Calculated properties

r2SCAN+rVV10 predicts that CsK$_2$MgBr$_5$ (Immm) has a quadrupole coupling size (K) of 1.43 MHz, a highest NQR line (K) of 0.727 MHz, a field gradient Vzz (Mg) of 0.109 ×10²¹ V/m², a field gradient's asymmetry (Mg) of 0.76, a quadrupole coupling size (Mg) of 0.524 MHz and a highest NQR line (Mg) of 0.144 MHz.

r2SCAN+rVV10 gives BaPtSb (P$\bar{6}$m2) a mean Bader charge (Ba) of 1.34 e, a mean Bader charge (Pt) of -1.10 e and a mean Bader charge (Sb) of -0.24 e.

r2SCAN gives Mn$_3$Sn$_2$ (Pnma) an elastic constant (C11) of 148 GPa, an elastic constant (C12) of 29.6 GPa, an elastic constant (C13) of 40.5 GPa, an elastic constant (C22) of 155 GPa, an elastic constant (C23) of 33.1 GPa and an elastic constant (C33) of 126 GPa.

HSE06 gives Rb$_3$Ag$_2$VBr$_9$ (P$\bar{3}$m1) a sizes of the largest moments within atomic spheres (V) of 1.88 μB, a sizes of the largest moments within atomic spheres (Ag) of 0.15 μB and a sizes of the largest moments within atomic spheres (Br) of 0.15 μB.